Calculated properties

Q: What does RPBE-D3//r2SCAN+rVV10 give for NF3 adsorbed on Si(100)-(2×1), with one F on each dimer atom (coverage 0.85 per nm², reacted: split into N (on Si) and 3 × F (on Si), 3 F-N bonds opened) (remark: not checked against measurements; other products may be lower)?
A: The reactive adsorption energy from the gas (negative if exothermic) is -11.17 eV.

Q: What does dielectric-dependent r2SCAN hybrid on r2SCAN geometries give for substitutional B on the Si site at the C core of the vacancy Frank partial in SiC [P6_3mc, #186] (4H, 1/4[0001] Burgers vector, ⟨11-20⟩ line, (0001) fault, lowest core configuration found, one defect per 12.3 Å of dislocation line) (remark: the same calculation in r2SCAN missed its lab check in Si)?
A: The binding energy to the dislocation (positive if they attract, Fermi level at mid-gap, charge 0 at the core and -1 in the bulk) is 1.67 eV.

Q: What does rev-vdW-DF2 give for the reaction Ni(CH2CHCH2)(Cp)* → Ni(Cp)* + CH2CHCH2* on Al/Ni-terminated NiAl(110) precovered with 5.3 CH3 per nm² (cell cross-section 0.94 nm^2) (remark: DFT didn't follow the whole path)?
A: The Ni-C distance in the transition state (breaking bond) is 1.97 Å, the magnitude of the transition state's imaginary frequency (rigid slab) is 127 cm-1, the net Bader charge on the adsorbate in the transition state is -0.12 e and the zero-point correction to the forward barrier is -0.06 eV.

Q: What does r2SCAN with a full core hole give for an O atom (neighbours Ga at 1.85 Å (which has 4 O), Ga at 1.87 Å (4 O), In at 2.21 Å (5 O); 2.94 Å from the defect) at an O vacancy (charge 0; the missing O was bonded to 2 In and 1 Ga; nearest metals Ga at 1.8 Å, In at 1.8 Å, In at 2.7 Å, Ga at 2.9 Å and Zn at 3.3 Å) in low-density amorphous structure of InGaZnO4 at 5.53 grams per cubic centimetre (broadening width 1 eV, energies corrected to reproduce the experimental peak in ZnO) (remark: such values missed their lab check; a learned potential made the glass)?
A: The onset of the O K-edge absorption (where the cross-section reaches 0.25 Mb) is 532.20 eV, the centroid of the O K-edge absorption (over 528 to 548 eV) is 538.84 eV, the peak energy of the O K-edge absorption (1st of 4 peaks) is 534.8 eV, the peak energy of the O K-edge absorption (2nd of 4 peaks) is 539.0 eV, the peak energy of the O K-edge absorption (3rd of 4 peaks) is 542.3 eV and the peak energy of the O K-edge absorption (4th of 4 peaks) is 545.2 eV.

Q: What does BEEF-vdW + harmonic transition-state theory on rescaled rev-vdW-DF2 geometries and vibrations give for outward hopping of atomic N at the Ru(10-10) facet (adsorbed nitrogen at 4.3 atoms per nm² (3 per cell), only the most loosely bound atom below the surface, moving from its most favorable site between 2.15 and 4.3 Å deep to the most favorable one at most 2.15 Å deep) (remark: not checked against measurements)?
A: The log10 of the rate constant in s⁻¹ (200 °C) is -0.2, the log10 of the rate constant in s⁻¹ (300 °C) is 2.1 and the log10 of the rate constant in s⁻¹ (400 °C) is 3.7.

Task: estimate the optB88-vdW//rev-vdW-DF2 result for the reaction Ru(acac)* → Ru(CH3C(O)CHC(CH2)O)* + H* on Al/Ru-terminated RuAl(110) (acac: acetylacetonate) (remark: this method puts whole depositions too far uphill).
Answer: reaction energy (each species adsorbed separately) -0.34 eV

Q: What does a mean-field microkinetic model on rev-vdW-DF2 (worse than guessing on published processes) give for thermal Mo ALD on Mo(111) (MoO2(acac)2/purge/H2O/purge) (doses: 10 Pa for 2 s then 100 Pa for 10 s, with 5 s purges, acac: acetylacetonate) (remark: this model missed its lab check; the precursor already loosens a ligand as it lands; the model has no sink for the precursor's carbon, so any that stays limits growth; a real surface may go on oxidising; saturation is unsure, as dense layers rebuild the surface; no growth of Mo, with solid C favoured; that may be false, as this functional puts deposition too far uphill)?
A: The net Mo growth per cycle (100 °C) is 0.00 atoms/nm² and the net Mo growth per cycle (200 °C) is -0.0065 atoms/nm².

Task: estimate the RPBE//rev-vdW-DF2 result for (CH3)2NNH2(ads) on Pt(111) (remark: the same calculation in rev-vdW-DF2 missed its lab check).
Answer: adsorption energy (negative if bound) -0.61 eV and formation energy (against CH4(g), NH3(g) and H2(g)) 3.30 eV

Task: estimate the PBEsol on r2SCAN+rVV10 geometries result for a shorted capacitor of polar (Pca21) Hf0.5Zr0.5O2 (111) between Ru(0001) electrodes (6 cation planes thick, ordered alloy, hcp Ru strained to fit the film, abrupt single-domain model, polarization counted from cubic fluorite, with Al in place of the metal of the electrode's first plane at its top interface, polarized toward the top interface) (remark: not checked against measurements).
Answer: out-of-plane electric field in the film (negative if it opposes the polarization) -2.2 MV/cm

Q: What does r²SCAN give for the point defect Ir_Hf in t-HfO2 (remark: this charge state isn't settled)?
A: The distance from the Ir atom to its nearest neighbour, O (charge -3) is 2.03 Å and the displacement of the Ir atom from the lattice site (charge -3) is 1.22 Å.

Task: estimate the HSE06 result for a nearest-neighbor Ta_Zr–Si_Zr pair in baddeleyite (ZrO2) (charge 0, spin 1/2, about C1 symmetry, nucleus: O with 1 Si at 1.67 Å and 2 Zr at 2.12 to 2.20 Å, 1.67 Å from the atom with the most spin) (remark: this charge is never the stable one).
Answer: principal ¹⁷O hyperfine value (smallest in size) -38.3 MHz, principal ¹⁷O hyperfine value (middle in size) -39.2 MHz, principal ¹⁷O hyperfine value (largest in size) -66.3 MHz and core-polarization part of the isotropic ¹⁷O hyperfine coupling 6.60 MHz

Task: estimate the LAK on r2SCAN geometries result for a Ga atom (bonded to 5 O; 3.90 Å from the defect) at interstitial H (charge -1; as H on metal; nearest metals In at 1.8 Å, Ga at 1.9 Å, Ga at 2.6 Å, In at 2.7 Å and Ga at 3.2 Å) in amorphous ternary oxide containing indium and gallium in a mole ratio of 1 to 2 (remark: such values missed their lab check; a learned potential made the glass; usually not the lowest form at this charge).
Answer: quadrupole coupling C_Q of ⁷¹Ga -24.0 MHz

Task: estimate the rev-vdW-DF2 result for the reaction Rh(CH2CHCH2)3* → Rh(CH2CHCH2)2(CH2CHCH)* + H* on Rh(111) precovered with 7.6 CO per nm² (1.57 nm² cell) (remark: this method missed its lab check on clean surfaces' barriers; the clean surface's value is doubtful).
Answer: energy of the transition state less that on the clean surface, both relative to the gas -0.81 eV

Q: What does HSEsol give for a nearest-neighbor P_Si–Ga_Si pair in α-quartz SiO2 [P3_221, #154] (most stable configuration of each charge state) (remark: not checked against measurements)?
A: The transition level above valence band (+1/0) is 0.43 eV, the pressure coefficient of the transition level's height above the valence band (+1/0) is 11 meV/GPa and the pressure coefficient of the transition level's depth below the conduction band (+1/0) is 93 meV/GPa.

Q: What does rev-vdW-DF2 give for the band of the antisymmetric Mo-F stretch of F bonded to Mo (mixed with the motion of the slab's own bonds; 2 modes per cell) at the reacting site after the step N-H* + MoF6 → N-MoF5* + HF on NH2/NH-terminated β-Si3N4(0001) (6.0 NH2 nm⁻², 6.0 NH nm⁻²) (supercell cross-section 1.5 nm²) (remark: such values missed their lab check in r2SCAN+rVV10; other bonds also changed, which the equation doesn't show; the product may have lower forms; less sure, as it couples to atoms that were held)?
A: The harmonic wavenumber (intensity-weighted mean) is 598 cm-1.

Task: estimate the r²SCAN result for an In atom (bonded to 6 O; 3.75 Å from the defect) at an O vacancy holding one H (charge +1; as H on metal; the missing O was bonded to 2 Ga and 1 Zn; nearest metals Ga at 1.8 Å, Zn at 1.9 Å, Ga at 2.8 Å, Ga at 3.2 Å and In at 3.5 Å) in amorphous In-Ga-Zn oxide (In:Ga:Zn = 10:1:1) (remark: not checked against measurements; a learned potential made the glass; without the cell's charged background, about 0.2 eV higher per unit of positive charge; with the core hole its sign may differ).
Answer: initial-state In 1s binding-energy shift (relative to its element's mean in the defect-free film) -0.82 eV and initial-state In 1s binding-energy shift (relative to the same atom without the defect) 0.05 eV

Q: What does HSE06 give for the point defect Si_P in Ga3AlP4 [P-43m, #215] (ordered alloy, chemical potentials referenced to the elemental phases) (remark: not converged with the cell's size; not checked against measurements)?
A: The formation energy with Fermi level at valence band top (charge 0) is 2.70 eV.

Task: estimate the r²SCAN result for N at the bcc W Σ9 (114)[1-10] symmetric tilt GB (solute coverage of one atom per 0.85 nm²) (remark: only its sign was checked against measurements).
Answer: Rice-Wang change in the work of separation per solute atom (negative if embrittling) (solute left where the cleavage finds it) -0.66 eV and change in the work of separation per area (solute left where the cleavage finds it) -0.12 J/m²

Q: What does harmonic transition-state theory on optB88-vdW//rev-vdW-DF2 give for the reaction Al(C2H5)3* → Al(C2H5)2* + C2H5* on Al-terminated D023-ZrAl3(110) (remark: the same calculation in rev-vdW-DF2 missed its lab check on barriers; it probably has a faster way to split; the saddle is mainly another motion than the bond's breaking; a reactant or product has no intact minimum; further bonds break past the saddle)?
A: The log10 of the forward rate constant in s⁻¹ (200 °C) is 12.4, the log10 of the forward rate constant in s⁻¹ (300 °C) is 12.4, the log10 of the forward rate constant in s⁻¹ (400 °C) is 12.5 and the log10 of the reaction probability per collision from the gas (300 °C) is 0.0.

Task: estimate the r²SCAN result for an O atom (bonded to 1 Ga and 2 Zn; 3.32 Å from the defect) at interstitial H (charge +1; as a hydroxyl; nearest metals Zn at 2.4 Å, Ga at 2.4 Å, Ga at 2.6 Å, Zn at 2.6 Å and Ga at 2.8 Å) in amorphous ternary oxide containing gallium and zinc in a mole ratio of 2 to 1 (remark: such values missed their lab check; a learned potential made the glass; includes a lasting rearrangement of the glass).
Answer: quadrupole coupling C_Q of ¹⁷O 4.78 MHz and field-gradient asymmetry η 0.14

Task: estimate the r2SCAN on HSE06 geometries result for the point defect Ti_Hf in hafnon (HfSiO4) (charge +1, spin 1/2, about C1 symmetry, nucleus: O with 1 Si at 1.61 Å and 2 Hf at 2.11 to 2.26 Å, 2.62 Å from the atom with the most spin) (remark: in a test radical the isotropic part was over 25% off the all-electron value).
Answer: isotropic ¹⁷O hyperfine coupling a -4.11 MHz and axial ¹⁷O hyperfine coupling b (A∥ = a + 2b) -8.06 MHz

Q: What does optB88-vdW//rev-vdW-DF2 give for the reaction SiH3Cl* → SiH2Cl* + H* on Si-terminated tetragonal MoSi2(112) precovered with 16.9 F per nm² (1.24 nm² cell) (remark: the same calculation in rev-vdW-DF2 missed its lab check on clean surfaces' barriers; the surface itself rearranges; the layer has a lower arrangement that the search missed; the layer rearranges into a higher form than its reference, and a lower one may exist; may include a further rebuilding of the surface)?
A: The activation barrier from the adsorbed reactant is 1.85 eV.

Q: What does r2SCAN ΔSCF give for an O atom (neighbours Ga at 2.00 Å (which has 5 O), Zn at 2.01 Å (4 O), In at 2.06 Å (4 O), Zn at 2.06 Å (4 O); 1.72 Å from the defect) at an O vacancy (charge +2; the missing O was bonded to 2 In and 2 Zn; nearest metals Zn at 2.2 Å, In at 2.2 Å, Zn at 2.6 Å, In at 2.6 Å and Ga at 3.3 Å) in amorphous mixed oxide of indium, gallium and zinc in the atomic proportions 5:1:6 (remark: not checked against measurements; a learned potential made the glass; without the cell's charged background, about 0.2 eV higher per unit of positive charge)?
A: The core-level O 1s binding-energy shift (relative to its element's mean in the defect-free film) is 1.24 eV.

Q: What does PBEsol ΔSCF on r2SCAN+rVV10 geometries give for an N atom (in C8H17Cu2N2; bonded to 2 C and Cu; one of 2 alike) of the adsorbed product of the step O-H* + [Cu(iPr-amd)]2 → O-Cu2(iPr-amd)* + HiPr-amd (iPr-amd = N,N'-diisopropylacetamidinato) on hydroxylated α-Al2O3(0001), with 15.3 bridging OH per nm² (coverage 0.73 per nm²) (remark: not checked against measurements; the product may have lower forms)?
A: The core-level N 1s binding-energy shift (relative to N bonded to 2 C and Cu in gaseous [Cu(iPr-amd)]2) is -0.58 eV.